Calculated properties

rhombohedral SrNiSi2(11-20) surface [R3m, #160], thickness t = 9.7 Å
functional: HSE06
remark: doubtful
mean density of states in a window of roughly ±0.2 eV centred on EF: 0.333 states/eV per atom